Calculations on a C atom (bonded to 3 H and C; one of 6 alike) of intact adsorbed 2,2,6,6-tetramethyl-3,5-heptanedione (enol) on hydroxylated m-HfO2(-111) slab with 2.3 singly coordinated and 2.3 bridge-bonded OH groups per nm² of surface (areal coverage of 0.57 per square nanometer) with r2SCAN ΔSCF on r2SCAN+rVV10 geometries (remark: its lab check passed, but had no case like this; at best metastable, as a reacted form is lower) yield a C 1s binding energy (referenced to the vacuum level of the adsorbate-free surface, calibrated to one measured line) of 290.12 eV. Calculations on Ni-site Sc (ScNi) in dinickel silicide (Ni2Si) (space group Pnma) (lowest of the nonequivalent sites, elemental-reference or zero-vacancy-energy bounds for the rich limits, equilibrium with other compounds disregarded) with optB86b-vdW on r2SCAN geometries (remark: not checked against measurements) yield a heat of solution of bulk scandium at the Ni-rich limit of 0.33 eV and a heat of solution of bulk scandium at the Si-rich limit of -0.47 eV. Calculations on an O atom (of a hydroxyl; neighbours In at 2.11 Å (which has 5 O), Ga at 2.18 Å (5 O), In at 2.29 Å (5 O); H at 0.978 Å; 0.98 Å from the defect) at interstitial H (charge -1; as a hydroxyl; nearest metals Ga at 2.5 Å, In at 2.6 Å, In at 2.7 Å, Ga at 2.8 Å and In at 3.5 Å) in amorphous In-Ga oxide (In:Ga = 2:1) with HSE06 ΔSCF on r2SCAN geometries (remark: a learned potential made the glass; it may ionize in a larger cell; metals trap two of the electrons, and in HSE06 such forms are almost never as stable as charge +1; without the cell's charged background, about 0.2 eV higher per unit of positive charge) yield an O 1s core-level binding energy shift relative to the O average in the defect-free film of 1.54 eV. With DFT-LDA, we obtain for rock salt Al0.67Sc0.33N with P on 2.08% of the anion sites (fully relaxed, single Al32Sc16PN47 SQS) (remark: not checked against measurements) a cell parameter a of 4.200 angstrom. Calculations on Si on La's site next to interstitial O in hexagonal La2O3 (space group P-3m1) (charge +2, spin 1/2, about Cs symmetry, nucleus: La with 7 O at 2.33 to 2.69 Å, 3.55 Å from the atom with the most spin) with DD-PBE0 on HSE06 geometries yield a net unpaired spin inside the atomic Voronoi polyhedron of 0.007 electrons. With r2SCAN+rVV10, we obtain for the reaction Hf(acac)3* + F* → Hf vacancy + HfF(acac)3(g) at a top Hf atom (originally bonded to 6 F) on amorphous HfOF2 model (in-plane supercell area: 1.39 nm2) (remark: not checked against measurements; a state may be metastable; crowded by its periodic images; one site of one small amorphous model) an etch product desorption energy of 3.81 eV. With HISS, we obtain for O-vacancy defect near the interface of an amorphous ZrO2 film on amorphous SiO2 (z = 5.6 Å into a-SiO2 (z = 0 at interface 2), bonding neighbors: 2 Si) (remark: one site in one model; shallow levels aren't counted; includes a wider rearrangement of the stack) a thermodynamically stable charge state with E_F at the valence band maximum of amorphous ZrO2 of 2 e and a stable charge state with the Fermi level at the conduction band minimum of a-ZrO2 of 0.00 e. With rev-vdW-DF2, we obtain for the band of the antisymmetric Ga-N stretch of N bonded to three Ga and Hf (the 3rd highest in wavenumber of 3 such; one mode per cell) at the reacting site after the step HfCl4 → HfCl3* + Cl* on bare GaN(10-10) (1.0 nm² cell) (remark: the product may have lower forms; less sure, as it couples to atoms that were held) an ω_harm of 536 1/cm.